a-InGaZnO4 (cooling rate 270 K/ps), O atom (bonded to 2 In and 1 Zn; 3.36 Å from the defect) at interstitial H (charge -1; as a hydroxyl; nearest metals Ga at 2.5 Å, In at 2.7 Å, Zn at 3.0 Å, In at 3.4 Å and In at 3.5 Å)
functional: LAK on r2SCAN geometries
remark: such values missed their lab check; a learned potential made the glass; it may ionize in a larger cell; metals trap two of the electrons, and in HSE06 such forms are almost never as stable as charge +1
C_Q(¹⁷O): 5.13 MHz

amorphous In-Ga-Zn oxide (In:Ga:Zn = 1:2:1), O atom (bonded to 3 In and 1 Ga; 3.75 Å from the defect) at interstitial H (charge -1; as a hydroxyl; nearest metals Zn at 2.5 Å, Zn at 2.5 Å, Zn at 2.5 Å, Ga at 3.2 Å and Ga at 3.2 Å)
functional: LAK on r2SCAN geometries
remark: such values missed their lab check; a learned potential made the glass; metals trap two of the electrons, and in HSE06 such forms are almost never as stable as charge +1; includes a lasting rearrangement of the glass
C_Q(¹⁷O): -3.15 MHz